Calculated properties

With DFT-r2SCAN, we obtain for monoclinic Sc2ON (C2/c) a reflectance (λ = 450 nm) of 4 %, a reflectance (λ = 550 nm) of 70 %, a reflectance (λ = 633 nm) of 83 % and a reflectance (λ = 650 nm) of 85 %.
With DFT-r2SCAN, we obtain for Sc5PtAu2 (Pbam) a reflectance (λ = 450 nm) of 41 %, a reflectance (λ = 550 nm) of 46 %, a reflectance (λ = 633 nm) of 51 % and a reflectance (λ = 650 nm) of 51 %.
With DFT-r2SCAN, we obtain for tetragonal IrRuSc4 (P4/mmm) a reflectance (λ = 450 nm) of 38 %, a reflectance (λ = 550 nm) of 43 %, a reflectance (λ = 633 nm) of 52 % and a reflectance (λ = 650 nm) of 53 %.
With DFT-r2SCAN, we obtain for tetragonal GaHf4P (P4/mcc) a reflectance (λ = 450 nm) of 48 %, a reflectance (λ = 550 nm) of 50 %, a reflectance (λ = 633 nm) of 52 % and a reflectance (λ = 650 nm) of 52 %.
With DFT-r2SCAN, we obtain for trigonal NiTaP8 (P-31c) a reflectance (λ = 450 nm) of 46 %, a reflectance (λ = 550 nm) of 50 %, a reflectance (λ = 633 nm) of 51 % and a reflectance (λ = 650 nm) of 51 %.
Calculations on Ca6Ga2NF (Fm-3m) with DFT-r2SCAN yield a reflectance (λ = 450 nm) of 41 %, a reflectance (λ = 550 nm) of 28 %, a reflectance (λ = 633 nm) of 29 % and a reflectance (λ = 650 nm) of 29 %.
Calculations on cubic InCuRhTi (F-43m) with DFT-r2SCAN yield a reflectance (λ = 450 nm) of 45 %, a reflectance (λ = 550 nm) of 49 %, a reflectance (λ = 633 nm) of 50 % and a reflectance (λ = 650 nm) of 52 %.
With DFT-r2SCAN, we obtain for hexagonal Al3Pd2IrSc3 (P-62m) a reflectance (λ = 450 nm) of 41 %, a reflectance (λ = 550 nm) of 53 %, a reflectance (λ = 633 nm) of 56 % and a reflectance (λ = 650 nm) of 54 %.
With DFT-r2SCAN, we obtain for monoclinic ZrScY2As4 (P2/m) a reflectance (λ = 450 nm) of 41 %, a reflectance (λ = 550 nm) of 40 %, a reflectance (λ = 633 nm) of 37 % and a reflectance (λ = 650 nm) of 36 %.
With DFT-r2SCAN, we obtain for BaMgAgAl2 (Imm2) a reflectance (λ = 450 nm) of 54 %, a reflectance (λ = 550 nm) of 60 %, a reflectance (λ = 633 nm) of 57 % and a reflectance (λ = 650 nm) of 56 %.
Calculations on orthorhombic Pt5Sr2Si3 (Ibam) with DFT-r2SCAN yield a reflectance (λ = 450 nm) of 46 %, a reflectance (λ = 550 nm) of 57 %, a reflectance (λ = 633 nm) of 62 % and a reflectance (λ = 650 nm) of 63 %.
Calculations on trigonal Bi2PdNi (P-3m1) with DFT-r2SCAN yield a reflectance (λ = 450 nm) of 61 %, a reflectance (λ = 550 nm) of 62 %, a reflectance (λ = 633 nm) of 63 % and a reflectance (λ = 650 nm) of 64 %.
With DFT-r2SCAN, we obtain for tetragonal InPt4MgSc2 (P4/mmm) a reflectance (λ = 450 nm) of 34 %, a reflectance (λ = 550 nm) of 52 %, a reflectance (λ = 633 nm) of 73 % and a reflectance (λ = 650 nm) of 75 %.
Calculations on Y3Mg2In4 (C2/m) with DFT-r2SCAN yield a reflectance (λ = 450 nm) of 48 %, a reflectance (λ = 550 nm) of 51 %, a reflectance (λ = 633 nm) of 51 % and a reflectance (λ = 650 nm) of 51 %.
With DFT-r2SCAN, we obtain for TaRhPt (Imm2) a reflectance (λ = 450 nm) of 54 %, a reflectance (λ = 550 nm) of 51 %, a reflectance (λ = 633 nm) of 52 % and a reflectance (λ = 650 nm) of 52 %.
With DFT-r2SCAN, we obtain for orthorhombic Sn2PtMg6 (Immm) a reflectance (λ = 450 nm) of 50 %, a reflectance (λ = 550 nm) of 40 %, a reflectance (λ = 633 nm) of 50 % and a reflectance (λ = 650 nm) of 53 %.
With DFT-r2SCAN, we obtain for orthorhombic In2Co2La7 (Cmmm) a reflectance (λ = 450 nm) of 52 %, a reflectance (λ = 550 nm) of 53 %, a reflectance (λ = 633 nm) of 54 % and a reflectance (λ = 650 nm) of 55 %.
With DFT-r2SCAN, we obtain for tetragonal Al2Hf2Sc (P4/mbm) a reflectance (λ = 450 nm) of 40 %, a reflectance (λ = 550 nm) of 43 %, a reflectance (λ = 633 nm) of 49 % and a reflectance (λ = 650 nm) of 49 %.
Calculations on tetragonal LaSr4Te5 (I4/mmm) with r2SCAN+rVV10 yield a reflectance (λ = 450 nm) of 23 %, a reflectance (λ = 550 nm) of 17 %, a reflectance (λ = 633 nm) of 15 % and a reflectance (λ = 650 nm) of 14 %.
With DFT-r2SCAN, we obtain for tetragonal IrRh2Co (I4/mmm) a reflectance (λ = 450 nm) of 74 %, a reflectance (λ = 550 nm) of 76 %, a reflectance (λ = 633 nm) of 77 % and a reflectance (λ = 650 nm) of 77 %.
Calculations on rhombohedral AgPt2Y4 (R-3m) with DFT-r2SCAN yield a reflectance (λ = 450 nm) of 33 %, a reflectance (λ = 550 nm) of 41 %, a reflectance (λ = 633 nm) of 60 % and a reflectance (λ = 650 nm) of 62 %.
With r2SCAN+rVV10, we obtain for rhombohedral YSrTe2 (R-3m) a reflectance (λ = 450 nm) of 19 %, a reflectance (λ = 550 nm) of 12 %, a reflectance (λ = 633 nm) of 10 % and a reflectance (λ = 650 nm) of 10 %.
Calculations on tetragonal Rh2MnTi (P4/mmm) with DFT-r2SCAN yield a reflectance (λ = 450 nm) of 54 %, a reflectance (λ = 550 nm) of 50 %, a reflectance (λ = 633 nm) of 53 % and a reflectance (λ = 650 nm) of 53 %.
With DFT-r2SCAN, we obtain for orthorhombic RuMo2B2 (Pnnm) a reflectance (λ = 450 nm) of 56 %, a reflectance (λ = 550 nm) of 59 %, a reflectance (λ = 633 nm) of 64 % and a reflectance (λ = 650 nm) of 65 %.
With DFT-r2SCAN, we obtain for monoclinic Au6Pd2Nb (C2/m) a reflectance (λ = 450 nm) of 66 %, a reflectance (λ = 550 nm) of 63 %, a reflectance (λ = 633 nm) of 60 % and a reflectance (λ = 650 nm) of 59 %.
Calculations on Ti5Ga2Si2 (Cmce) with DFT-r2SCAN yield a reflectance (λ = 450 nm) of 48 %, a reflectance (λ = 550 nm) of 51 %, a reflectance (λ = 633 nm) of 52 % and a reflectance (λ = 650 nm) of 52 %.
Calculations on MgNbIrCu (F-43m) with DFT-r2SCAN yield a reflectance (λ = 450 nm) of 53 %, a reflectance (λ = 550 nm) of 55 %, a reflectance (λ = 633 nm) of 61 % and a reflectance (λ = 650 nm) of 62 %.
Calculations on tetragonal ZnAu4Cu2 (I4/mmm) with DFT-r2SCAN yield a reflectance (λ = 450 nm) of 59 %, a reflectance (λ = 550 nm) of 68 %, a reflectance (λ = 633 nm) of 77 % and a reflectance (λ = 650 nm) of 79 %.
With DFT-r2SCAN, we obtain for rhombohedral Zn2Cu15Ca2 (R-3m) a reflectance (λ = 450 nm) of 61 %, a reflectance (λ = 550 nm) of 63 %, a reflectance (λ = 633 nm) of 73 % and a reflectance (λ = 650 nm) of 76 %.
Calculations on rhombohedral ZnCu3Mg2 (R-3m) with DFT-r2SCAN yield a reflectance (λ = 450 nm) of 59 %, a reflectance (λ = 550 nm) of 74 %, a reflectance (λ = 633 nm) of 78 % and a reflectance (λ = 650 nm) of 79 %.
With DFT-r2SCAN, we obtain for monoclinic NiSc2Ge (P2_1/m) a reflectance (λ = 450 nm) of 46 %, a reflectance (λ = 550 nm) of 51 %, a reflectance (λ = 633 nm) of 52 % and a reflectance (λ = 650 nm) of 53 %.
With DFT-r2SCAN, we obtain for tetragonal Al3Zn4La2Si (P-4m2) a reflectance (λ = 450 nm) of 59 %, a reflectance (λ = 550 nm) of 60 %, a reflectance (λ = 633 nm) of 60 % and a reflectance (λ = 650 nm) of 59 %.